r2SCAN+SOC run on Ti3Ga (Pm-3n), neutral H interstitial, 32-atom cell finished: DOS within ~0.4 eV of EF = 1.222 states/eV per atom